Computed values

Within PBE, LiMoF6 [#225] is found to have a theoretical density of 2.91 g/cm³, a formation energy ΔEcp relative to the most competing phases of -35 meV/atom, a cohesive energy of 4.52 eV/atom and a DOS(EF) of 1.23 per eV per atom.
AgMoF6 [#132] was studied in r²SCAN+U, where its theoretical density equals 4.60 g/cm³ and its formation energy ΔEcp relative to the most competing phases equals -43 meV/atom.
Within optB86b-vdW, RhOF [#186] is found to have a theoretical density of 6.32 g/cm³.
FePO4 [Pc] was studied in r²SCAN+U, where its theoretical density equals 2.58 g/cm³ and its formation energy ΔEcp relative to the most competing phases equals 28 meV/atom. When FePO4 (phase not stated) is measured, the density is 3.04 g/cm³.
Within r²SCAN+rVV10, NaMn2Mo2O10H3 [#12] is found to have a theoretical density of 3.92 g/cm³, a formation energy ΔEcp relative to the most competing phases of 8 meV/atom and a cohesive energy of 5.00 eV/atom.
K2CoMo3O11 [#15] was studied in r²SCAN+U, where its theoretical density equals 4.82 g/cm³ and its formation energy ΔEcp relative to the most competing phases equals 119 meV/atom.
Within PBE, Cr2MnSi6 [#71] is found to have a theoretical density of 5.09 g/cm³, a cohesive energy of 4.74 eV/atom and a DOS(EF) of 0.06 per eV per atom.
Within PBE, La2YSe3Cl3 [#189] is found to have a theoretical density of 5.37 g/cm³ and a cohesive energy of 4.90 eV/atom.
Within r²SCAN, Na2MnP [Cmcm] is found to have a theoretical density of 2.55 g/cm³, a formation energy ΔEcp relative to the most competing phases of 196 meV/atom, a cohesive energy of 2.53 eV/atom and a DOS(EF) of 0.29 per eV per atom.
Na3OI [#194] was studied in r²SCAN, where its theoretical density equals 2.79 g/cm³, its formation energy ΔEcp relative to the most competing phases equals 104 meV/atom and its cohesive energy equals 2.79 eV/atom.
Within PBE, SrU2Se4 [I-42d] is found to have a theoretical density of 8.31 g/cm³, a formation energy ΔEcp relative to the most competing phases of 73 meV/atom, a cohesive energy of 4.88 eV/atom and a DOS(EF) of 0.93 per eV per atom.
germanium(IV) fluoride [#217] was studied in r²SCAN+D4, where its theoretical density equals 3.28 g/cm³ and its formation energy ΔEcp relative to the most competing phases equals 10 meV/atom. Experiment gives GeF4 (I-43m) a density of 3.148 g/cm³ (solid).